Relaxed structures from a DFT study of Al substituting for Si at the coincidence interface of Si-terminated NiSi2(111) with O-terminated α-quartz SiO2(0001)

They can include metastable forms and reference structures, such as a clean host or a free molecule. Learned potentials proposed many of the starting structures, and made any amorphous part.

A slab (AlNi37O48Si93), relaxed in r2SCAN with the first 33 atoms held:
179
Lattice="9.52 3.2978 0 -7.616 6.5957 0 0 0 39.83" pbc="T T F"
Si -4.753 6.442 14.971
Si -0.022 7.899 14.964
Si -1.244 3.285 15.147
Si 3.394 4.51 15.31
O 3.27 1.289 15.575
O 0.032 6.485 15.743
O -1.68 4.636 15.944
O 0.027 9.118 16.041
O -0.311 2.35 16.1
O 2.839 5.8 16.13
O -5.038 5.407 16.185
O 3.867 3.497 16.533
Si -0.934 5.776 16.896
Si 3.783 1.877 17.036
Si 0.15 2.378 17.685
Si 2.154 5.787 17.652
Si 0.15 8.963 17.681
Si -5.512 5.615 17.757
Si 5.957 5.669 17.897
Ni -1.815 7.686 18.267
Ni 2.075 1.288 18.502
Ni 4.016 4.518 18.508
Ni 0.282 4.607 18.478
Ni 7.779 4.514 18.612
Ni 2.062 7.893 18.561
Ni -3.65 4.499 18.675
Si 0.188 0.184 19.118
Si 5.871 3.309 19.104
Si 3.953 6.721 19.136
Si 2.116 3.443 19.202
Si -1.652 3.479 19.181
Si -3.659 6.703 19.183
Si 0.157 6.785 19.164
O 6.505 5.011 6.498
O -1.656 6.467 6.519
O 3.001 8.062 6.52
O 1.879 3.204 6.593
O 7.271 3.974 7.472
O 2.553 2.158 7.622
O 3.386 6.954 7.629
O -1.049 5.5 7.659
Si 6.283 5.105 8.096
Si -2.121 6.659 8.057
Si 2.556 8.287 8.059
Si 1.56 3.321 8.175
O -3.593 6.279 8.532
O 1.029 8.226 8.506
O 0.141 2.891 8.771
O 4.914 4.627 8.764
O -2.545 2.992 8.954
O -6.207 6.036 9.012
O -1.569 7.865 8.973
O 2.234 4.483 9.076
Si -0.123 8.196 9.628
Si -1.128 3.175 9.729
Si -4.748 6.306 9.652
Si 3.676 4.713 9.791
O -0.962 4.664 10.329
O 2.785 1.159 10.36
O 7.365 3.02 10.396
O 3.719 6.164 10.495
O -4.415 5.137 10.73
O 0.255 7.021 10.677
O -1.153 2.113 10.949
O 3.827 3.552 10.912
Si -0.33 5.702 11.4
Si 3.157 2.212 11.523
Si 4.388 7.218 11.522
Si 7.903 4 11.572
O 0.895 5.06 12.25
O 1.78 2.59 12.298
O 9.201 3.35 12.259
O -1.572 6.13 12.329
O 3.185 7.821 12.391
O 4.25 1.549 12.495
O 5.464 6.498 12.488
O 6.716 4.214 12.663
Si 1.129 3.765 13.206
Si 2.36 8.916 13.215
Si -2.461 7.068 13.275
Si 5.925 5.342 13.522
O -0.34 3.455 13.808
O 1.261 8.059 14.027
O -3.474 6.053 14.055
O -6.125 6.486 14.111
O -1.446 7.94 14.193
O 4.628 4.77 14.309
O 2.152 3.993 14.433
O -2.619 2.598 14.68
Si -1.745 7.787 20.62
Si 0.228 4.539 20.741
Si 4.001 4.474 20.738
Si 2.104 1.244 20.753
Si 7.817 4.533 20.819
Si 2.094 7.835 20.787
Si -3.569 4.547 20.857
Ni 5.907 3.387 21.523
Ni 4.013 6.691 21.525
Ni 0.202 0.143 21.591
Ni -1.665 3.431 21.603
Ni 2.108 3.432 21.615
Ni -3.62 6.735 21.597
Ni 0.174 6.744 21.56
Si 0.216 2.328 22.332
Si 4.006 2.32 22.301
Si -5.521 5.608 22.297
Si -1.699 5.641 22.311
Si 2.086 5.638 22.287
Si 5.925 5.609 22.277
Si 0.195 8.93 22.292
Si 5.896 3.425 23.844
Si 0.195 0.133 23.903
Si -1.685 3.438 23.9
Si 2.114 3.418 23.904
Si -3.611 6.698 23.888
Si 0.201 6.744 23.867
Si 4.002 6.71 23.855
Ni 4.017 2.292 24.628
Ni -5.519 5.585 24.648
Ni -1.683 5.635 24.642
Ni 2.095 5.639 24.631
Ni 5.909 5.635 24.608
Ni 0.177 8.948 24.627
Ni 0.208 2.333 24.672
Si 4.006 4.518 25.336
Si 2.104 1.182 25.405
Si -3.592 4.526 25.419
Si 0.225 4.541 25.442
Si 7.789 4.554 25.418
Si -1.695 7.818 25.428
Si 2.075 7.827 25.413
Si 4.001 2.221 26.952
Si 0.195 2.324 26.994
Si -1.629 5.639 26.976
Si 2.206 5.68 27.05
Si 5.801 5.694 27.03
Si 0.154 8.968 26.963
Si -5.516 5.454 27.073
Ni 4.009 4.358 27.569
Ni 2.078 1.149 27.684
Ni 0.249 4.531 27.746
Ni -3.46 4.592 27.702
Ni 7.778 4.577 27.706
Ni 1.955 7.877 27.688
Ni -1.68 7.809 27.752
Si 2.122 3.372 28.44
Si 0.162 0.123 28.483
Si -1.663 3.44 28.549
Si 5.898 3.425 28.475
Si -3.608 6.73 28.515
Ni 4 6.691 28.467
Si 0.198 6.707 28.595
Si 3.969 4.651 29.824
Si 2.112 1.194 30.034
Si -3.736 4.454 30.014
Si 7.829 4.473 30.039
Si 2.209 7.731 30.01
Si 0.195 4.534 30.125
Si -1.704 7.824 30.13
Ni 0.222 0.084 30.748
Ni 2.121 3.43 30.671
Ni 5.852 3.443 30.721
Ni -3.633 6.691 30.79
Ni -1.677 3.368 30.865
Ni 0.209 6.724 30.9
Ni 3.962 6.633 30.953
Si 3.905 2.228 31.638
Si -5.553 5.605 31.617
Si -1.737 5.64 31.589
Si 5.974 5.63 31.615
Si 0.183 8.947 31.614
Si 0.346 2.226 31.695
Si 1.988 5.522 31.839
Ni 4.097 4.449 32.203
Si -1.524 2.162 33.146
Si 2.089 3.425 33.138
Si 6.35 3.614 33.155
Si -2.597 4.161 33.209
Al 4.396 6.973 33.268

A slab (AlNi37O48Si93), relaxed in r2SCAN with the first 33 atoms held:
179
Lattice="9.52 3.2978 0 -7.616 6.5957 0 0 0 39.83" pbc="T T F"
Si -4.753 6.442 14.971
Si -0.022 7.899 14.964
Si -1.244 3.285 15.147
Si 3.394 4.51 15.31
O 3.27 1.289 15.575
O 0.032 6.485 15.743
O -1.68 4.636 15.944
O 0.027 9.118 16.041
O -0.311 2.35 16.1
O 2.839 5.8 16.13
O -5.038 5.407 16.185
O 3.867 3.497 16.533
Si -0.934 5.776 16.896
Si 3.783 1.877 17.036
Si 0.15 2.378 17.685
Si 2.154 5.787 17.652
Si 0.15 8.963 17.681
Si -5.512 5.615 17.757
Si 5.957 5.669 17.897
Ni -1.815 7.686 18.267
Ni 2.075 1.288 18.502
Ni 4.016 4.518 18.508
Ni 0.282 4.607 18.478
Ni 7.779 4.514 18.612
Ni 2.062 7.893 18.561
Ni -3.65 4.499 18.675
Si 0.188 0.184 19.118
Si 5.871 3.309 19.104
Si 3.953 6.721 19.136
Si 2.116 3.443 19.202
Si -1.652 3.479 19.181
Si -3.659 6.703 19.183
Si 0.157 6.785 19.164
O 6.504 5.014 6.498
O -1.655 6.468 6.521
O 3.001 8.061 6.521
O 1.88 3.204 6.595
O 7.27 3.976 7.47
O 2.554 2.158 7.624
O 3.384 6.953 7.63
O -1.048 5.5 7.66
Si 6.283 5.106 8.097
Si -2.121 6.659 8.059
Si 2.556 8.286 8.06
Si 1.56 3.321 8.176
O -3.593 6.279 8.532
O 1.029 8.228 8.507
O 0.14 2.891 8.771
O 4.913 4.627 8.765
O -2.546 2.993 8.955
O -6.207 6.035 9.013
O -1.569 7.865 8.975
O 2.233 4.483 9.077
Si -0.123 8.197 9.629
Si -1.129 3.175 9.729
Si -4.748 6.306 9.653
Si 3.676 4.713 9.792
O -0.962 4.665 10.33
O 2.784 1.158 10.361
O 7.364 3.021 10.396
O 3.719 6.164 10.495
O -4.414 5.137 10.73
O 0.255 7.021 10.678
O -1.153 2.114 10.95
O 3.827 3.552 10.913
Si -0.329 5.702 11.401
Si 3.157 2.212 11.524
Si 4.388 7.218 11.522
Si 7.903 4 11.572
O 0.895 5.06 12.25
O 1.78 2.589 12.299
O 9.201 3.351 12.259
O -1.572 6.13 12.329
O 3.184 7.822 12.39
O 4.25 1.548 12.495
O 5.464 6.499 12.489
O 6.716 4.215 12.663
Si 1.129 3.765 13.207
Si 2.36 8.916 13.215
Si -2.461 7.068 13.275
Si 5.925 5.342 13.523
O -0.341 3.455 13.808
O 1.261 8.059 14.027
O -3.474 6.052 14.055
O -6.125 6.486 14.112
O -1.446 7.94 14.193
O 4.628 4.769 14.309
O 2.151 3.993 14.433
O -2.619 2.598 14.681
Si -1.745 7.787 20.62
Si 0.227 4.542 20.741
Si 4.001 4.474 20.738
Si 2.104 1.248 20.753
Si 7.816 4.533 20.819
Si 2.095 7.836 20.787
Si -3.571 4.548 20.857
Ni 5.907 3.385 21.524
Ni 4.013 6.69 21.528
Ni 0.203 0.145 21.587
Ni -1.667 3.431 21.603
Ni 2.106 3.437 21.616
Ni -3.621 6.737 21.597
Ni 0.176 6.746 21.562
Si 0.215 2.329 22.33
Si 4.004 2.324 22.297
Si -5.522 5.609 22.297
Si -1.699 5.643 22.307
Si 2.085 5.641 22.293
Si 5.925 5.607 22.276
Si 0.198 8.931 22.294
Si 5.897 3.423 23.844
Si 0.196 0.136 23.901
Si -1.686 3.439 23.901
Si 2.109 3.426 23.905
Si -3.612 6.702 23.887
Si 0.204 6.748 23.87
Si 4.002 6.71 23.859
Ni 4.011 2.299 24.621
Ni -5.52 5.585 24.646
Ni -1.682 5.639 24.634
Ni 2.095 5.645 24.645
Ni 5.91 5.629 24.608
Ni 0.184 8.952 24.63
Ni 0.206 2.335 24.669
Si 4.005 4.519 25.343
Si 2.102 1.185 25.399
Si -3.589 4.524 25.405
Si 0.223 4.542 25.444
Si 7.792 4.556 25.426
Si -1.696 7.826 25.412
Si 2.078 7.831 25.429
Si 3.991 2.237 26.944
Si 0.193 2.326 26.994
Si -1.626 5.647 26.967
Si 5.808 5.688 27.032
Si 0.16 8.969 26.97
Si -5.519 5.456 27.072
Si 2.202 5.686 27.069
Ni 4.01 4.37 27.579
Ni 2.076 1.153 27.674
Ni 0.241 4.531 27.747
Ni -3.457 4.587 27.675
Ni 7.784 4.577 27.717
Ni -1.692 7.825 27.722
Ni 1.96 7.883 27.713
Si 2.119 3.378 28.449
Si 0.169 0.128 28.507
Si 5.896 3.432 28.486
Si -3.607 6.73 28.483
Ni 4.003 6.698 28.499
Si -1.661 3.445 28.563
Si 0.184 6.716 28.578
Si 3.957 4.664 29.84
Si 2.113 1.199 30.018
Si -3.712 4.464 29.97
Si 0.188 4.543 30.15
Si 7.828 4.472 30.055
Si 2.207 7.723 30.061
Si -1.728 7.842 30.099
Ni 2.112 3.423 30.674
Ni 5.844 3.442 30.731
Ni -3.629 6.685 30.742
Ni 0.236 0.09 30.78
Ni -1.697 3.37 30.879
Ni 0.157 6.759 30.861
Ni 4.029 6.663 30.971
Si -5.505 5.609 31.624
Si 5.964 5.632 31.644
Si -1.743 5.655 31.57
Si 0.191 8.949 31.613
Si 0.361 2.223 31.75
Si 3.883 2.19 31.655
Al 1.977 5.591 31.885
Ni 4.093 4.433 32.185
Si 2.21 3.22 33.14
Si -1.553 2.195 33.173
Si 6.354 3.608 33.153
Si -2.663 4.186 33.171
Si 4.412 7.049 33.248

A slab (AlNi37O48Si93), relaxed in r2SCAN with the first 33 atoms held:
179
Lattice="9.52 3.2978 0 -7.616 6.5957 0 0 0 39.83" pbc="T T F"
Si -4.753 6.442 14.971
Si -0.022 7.899 14.964
Si -1.244 3.285 15.147
Si 3.394 4.51 15.31
O 3.27 1.289 15.575
O 0.032 6.485 15.743
O -1.68 4.636 15.944
O 0.027 9.118 16.041
O -0.311 2.35 16.1
O 2.839 5.8 16.13
O -5.038 5.407 16.185
O 3.867 3.497 16.533
Si -0.934 5.776 16.896
Si 3.783 1.877 17.036
Si 0.15 2.378 17.685
Si 2.154 5.787 17.652
Si 0.15 8.963 17.681
Si -5.512 5.615 17.757
Si 5.957 5.669 17.897
Ni -1.815 7.686 18.267
Ni 2.075 1.288 18.502
Ni 4.016 4.518 18.508
Ni 0.282 4.607 18.478
Ni 7.779 4.514 18.612
Ni 2.062 7.893 18.561
Ni -3.65 4.499 18.675
Si 0.188 0.184 19.118
Si 5.871 3.309 19.104
Si 3.953 6.721 19.136
Si 2.116 3.443 19.202
Si -1.652 3.479 19.181
Si -3.659 6.703 19.183
Si 0.157 6.785 19.164
O 6.5 5.009 6.492
O -1.656 6.472 6.514
O 2.999 8.061 6.515
O 1.877 3.211 6.586
O 7.268 3.973 7.465
O 2.551 2.161 7.612
O 3.388 6.955 7.623
O -1.049 5.502 7.651
Si 6.281 5.104 8.09
Si -2.12 6.66 8.052
Si 2.556 8.286 8.055
Si 1.56 3.324 8.168
O -3.593 6.281 8.526
O 1.031 8.223 8.505
O 0.14 2.894 8.764
O 4.914 4.626 8.762
O -2.546 2.993 8.945
O -6.207 6.037 9.005
O -1.568 7.866 8.97
O 2.234 4.484 9.071
Si -4.748 6.307 9.647
Si -0.122 8.194 9.627
Si -1.13 3.176 9.722
Si 3.675 4.712 9.788
O -0.966 4.665 10.324
O 2.784 1.159 10.354
O 7.367 3.018 10.394
O 3.72 6.163 10.492
O -4.415 5.137 10.724
O 0.252 7.019 10.677
O -1.154 2.114 10.941
O 3.824 3.551 10.91
Si -0.33 5.698 11.397
Si 3.159 2.21 11.52
Si 4.384 7.221 11.518
Si 7.9 4.003 11.569
O 0.896 5.051 12.241
O 1.784 2.583 12.302
O 9.195 3.358 12.266
O -1.568 6.122 12.333
O 3.177 7.828 12.379
O 4.256 1.544 12.485
O 5.456 6.505 12.492
O 6.709 4.221 12.654
Si 1.131 3.761 13.205
Si 2.357 8.919 13.213
Si -2.458 7.065 13.273
Si 5.922 5.346 13.52
O -0.339 3.454 13.808
O 1.262 8.059 14.027
O -3.474 6.054 14.054
O -6.124 6.484 14.111
O -1.445 7.94 14.191
O 4.628 4.771 14.31
O 2.152 3.995 14.431
O -2.619 2.599 14.678
Si -1.745 7.789 20.62
Si 0.226 4.541 20.742
Si 4.001 4.476 20.738
Si 2.104 1.247 20.753
Si 7.815 4.534 20.819
Si 2.093 7.835 20.788
Si -3.572 4.55 20.857
Ni 5.906 3.387 21.526
Ni 4.012 6.691 21.529
Ni 0.201 0.145 21.586
Ni -1.669 3.433 21.602
Ni 2.108 3.436 21.613
Ni -3.619 6.739 21.597
Ni 0.173 6.745 21.562
Si 0.215 2.33 22.326
Si 4.004 2.324 22.302
Si -5.521 5.612 22.293
Si -1.701 5.642 22.312
Si 2.083 5.64 22.29
Si 5.924 5.608 22.278
Si 0.196 8.931 22.292
Si 5.896 3.424 23.847
Si 0.197 0.138 23.898
Si -1.69 3.439 23.9
Si 2.11 3.427 23.903
Si -3.609 6.706 23.888
Si 0.198 6.747 23.87
Si 4.001 6.712 23.859
Ni 4.012 2.301 24.63
Ni -5.514 5.592 24.638
Ni -1.687 5.635 24.644
Ni 2.089 5.645 24.637
Ni 5.908 5.63 24.613
Ni 0.183 8.951 24.625
Ni 0.206 2.339 24.66
Si 4 4.524 25.343
Si 2.099 1.188 25.401
Si -3.594 4.524 25.416
Si 0.22 4.542 25.448
Si 7.796 4.557 25.42
Si -1.695 7.824 25.418
Si 2.084 7.833 25.409
Si 3.992 2.241 26.955
Si 0.189 2.335 26.986
Si -1.642 5.64 26.981
Si 5.808 5.687 27.041
Si 0.164 8.967 26.963
Si -5.508 5.476 27.067
Si 2.19 5.688 27.059
Ni 3.996 4.386 27.579
Ni 2.067 1.163 27.674
Ni -3.478 4.581 27.691
Ni 7.79 4.581 27.706
Ni -1.686 7.824 27.73
Ni 1.984 7.889 27.678
Ni 0.236 4.533 27.754
Si 0.163 0.128 28.509
Si 2.109 3.377 28.452
Si 5.898 3.44 28.458
Si -3.611 6.731 28.492
Si -1.678 3.447 28.578
Si 0.203 6.723 28.563
Ni 4.01 6.706 28.575
Si 3.955 4.649 29.84
Si 2.072 1.208 30.027
Si -3.752 4.439 30.024
Si 7.822 4.458 30.047
Si 2.24 7.737 30.003
Si 0.166 4.541 30.149
Si -1.715 7.804 30.117
Ni 2.099 3.423 30.685
Ni 5.838 3.444 30.686
Ni -3.69 6.698 30.739
Ni -7.39 6.663 30.789
Ni 0.248 6.772 30.833
Ni -1.71 3.323 30.892
Ni 3.912 6.585 31.064
Si 3.928 2.2 31.549
Si 0.158 8.94 31.603
Si 0.308 2.222 31.746
Si -5.514 5.582 31.653
Si 5.93 5.626 31.676
Al -1.725 5.686 31.666
Si 1.919 5.516 31.83
Ni 4.081 4.337 32.209
Si 2.018 3.499 33.148
Si 6.304 3.555 33.128
Si -1.6 2.124 33.195
Si -2.708 4.109 33.25
Si 4.375 7.019 33.315

A slab (AlNi37O48Si93), relaxed in r2SCAN with the first 33 atoms held:
179
Lattice="9.52 3.2978 0 -7.616 6.5957 0 0 0 39.83" pbc="T T F"
Si -4.753 6.442 14.971
Si -0.022 7.899 14.964
Si -1.244 3.285 15.147
Si 3.394 4.51 15.31
O 3.27 1.289 15.575
O 0.032 6.485 15.743
O -1.68 4.636 15.944
O 0.027 9.118 16.041
O -0.311 2.35 16.1
O 2.839 5.8 16.13
O -5.038 5.407 16.185
O 3.867 3.497 16.533
Si -0.934 5.776 16.896
Si 3.783 1.877 17.036
Si 0.15 2.378 17.685
Si 2.154 5.787 17.652
Si 0.15 8.963 17.681
Si -5.512 5.615 17.757
Si 5.957 5.669 17.897
Ni -1.815 7.686 18.267
Ni 2.075 1.288 18.502
Ni 4.016 4.518 18.508
Ni 0.282 4.607 18.478
Ni 7.779 4.514 18.612
Ni 2.062 7.893 18.561
Ni -3.65 4.499 18.675
Si 0.188 0.184 19.118
Si 5.871 3.309 19.104
Si 3.953 6.721 19.136
Si 2.116 3.443 19.202
Si -1.652 3.479 19.181
Si -3.659 6.703 19.183
Si 0.157 6.785 19.164
O 6.5 5.012 6.492
O -1.65 6.485 6.514
O 3.003 8.055 6.517
O 1.888 3.212 6.59
O 7.271 3.979 7.466
O 2.558 2.164 7.62
O 3.388 6.951 7.629
O -1.044 5.512 7.65
Si 6.285 5.11 8.091
Si -2.116 6.669 8.053
Si 2.559 8.286 8.056
Si 1.565 3.328 8.171
O -3.589 6.289 8.525
O 1.033 8.229 8.505
O 0.143 2.9 8.762
O 4.919 4.63 8.767
O -2.542 3.001 8.942
O -6.202 6.038 9.003
O -1.564 7.872 8.974
O 2.238 4.487 9.075
Si -4.744 6.309 9.645
Si -0.117 8.201 9.629
Si -1.127 3.185 9.719
Si 3.68 4.714 9.792
O -0.96 4.673 10.321
O 2.784 1.158 10.36
O 7.375 3.026 10.395
O 3.724 6.161 10.501
O -4.408 5.135 10.717
O 0.258 7.026 10.679
O -1.154 2.124 10.94
O 3.828 3.549 10.909
Si -0.328 5.706 11.398
Si 3.157 2.212 11.522
Si 4.38 7.232 11.518
Si 7.894 4.017 11.569
O 0.894 5.06 12.247
O 1.78 2.591 12.297
O 9.18 3.381 12.29
O -1.572 6.132 12.326
O 3.162 7.854 12.352
O 4.248 1.549 12.495
O 5.442 6.53 12.513
O 6.69 4.239 12.639
Si 1.129 3.766 13.205
Si 2.35 8.928 13.214
Si -2.46 7.068 13.274
Si 5.915 5.357 13.522
O -0.34 3.457 13.808
O 1.264 8.057 14.029
O -3.472 6.054 14.056
O -6.124 6.484 14.111
O -1.444 7.942 14.191
O 4.627 4.772 14.312
O 2.152 3.994 14.431
O -2.618 2.597 14.678
Si -1.746 7.786 20.621
Si 0.225 4.541 20.742
Si 4.002 4.474 20.738
Si 2.103 1.246 20.753
Si 7.816 4.532 20.818
Si 2.093 7.834 20.787
Si -3.573 4.547 20.857
Ni 5.909 3.384 21.526
Ni 4.011 6.689 21.529
Ni 0.202 0.142 21.586
Ni -1.669 3.43 21.601
Ni 2.106 3.436 21.613
Ni -3.623 6.736 21.598
Ni 0.173 6.745 21.565
Si 0.214 2.327 22.324
Si 4.004 2.323 22.296
Si -5.524 5.608 22.296
Si -1.702 5.639 22.307
Si 2.084 5.639 22.293
Si 5.924 5.606 22.276
Si 0.198 8.929 22.295
Si 5.899 3.421 23.847
Si 0.195 0.132 23.898
Si -1.69 3.434 23.898
Si 2.109 3.426 23.902
Si -3.613 6.702 23.888
Si 0.199 6.744 23.873
Si 3.999 6.708 23.86
Ni 4.012 2.301 24.62
Ni -5.521 5.586 24.645
Ni -1.689 5.631 24.637
Ni 2.089 5.643 24.645
Ni 5.908 5.626 24.61
Ni 0.185 8.948 24.634
Ni 0.206 2.332 24.657
Si 4.001 4.52 25.345
Si 2.102 1.186 25.392
Si -3.598 4.52 25.41
Si 0.218 4.536 25.44
Si 7.794 4.554 25.42
Si -1.697 7.822 25.41
Si 2.08 7.828 25.43
Si 3.998 2.241 26.943
Si 0.191 2.319 26.982
Si -1.643 5.633 26.969
Si 5.808 5.682 27.035
Si 0.162 8.966 26.976
Si -5.525 5.464 27.074
Si 2.191 5.685 27.069
Ni 4.002 4.38 27.584
Ni 2.08 1.159 27.663
Ni 0.231 4.517 27.742
Ni -3.482 4.577 27.682
Ni 7.788 4.58 27.708
Ni -1.69 7.816 27.716
Ni 1.967 7.879 27.716
Si 2.113 3.372 28.444
Si 0.167 0.132 28.502
Si 5.904 3.431 28.47
Si -3.606 6.726 28.479
Si -1.688 3.436 28.564
Si 0.189 6.705 28.561
Ni 3.998 6.7 28.568
Si 3.952 4.667 29.842
Si 2.115 1.195 30.006
Si -3.779 4.433 29.993
Si 0.168 4.493 30.119
Si 7.831 4.473 30.068
Si 2.18 7.748 30.081
Si -1.699 7.822 30.096
Ni 2.106 3.405 30.681
Ni 5.839 3.459 30.701
Ni -3.63 6.676 30.734
Ni 0.271 0.11 30.762
Ni 0.188 6.672 30.833
Ni -1.741 3.375 30.882
Ni 3.917 6.611 31.074
Si 3.943 2.19 31.527
Si -5.508 5.624 31.639
Si -1.737 5.665 31.557
Si 0.296 2.227 31.74
Si 5.904 5.642 31.675
Al 0.203 8.917 31.686
Si 1.94 5.534 31.798
Ni 4.054 4.306 32.194
Si 1.994 3.534 33.144
Si -1.611 2.222 33.178
Si 6.22 3.67 33.163
Si -2.668 4.243 33.164
Si 4.415 7.193 33.322
